DFT results

RaPtBr5Cl (space group Cm) by HSE -> nearest-neighbor distance averaged over Cl atoms 2.335 Å, nearest-neighbor distance averaged over Br atoms 2.473 Å
Tl2VCl3F3 (space group Fmm2) by r²SCAN -> nearest-neighbor distance averaged over Cl atoms 2.365 Å
monoclinic FrAgSnCl₂F₄ (space group C2) by HSE -> nearest-neighbor distance averaged over Cl atoms 2.445 Å
monoclinic Tl₄Cr₂F₂ICl₅ (space group C2/m) by r²SCAN -> nearest-neighbor distance averaged over Cl atoms 2.535 Å, nearest-neighbor distance averaged over I atoms 2.890 Å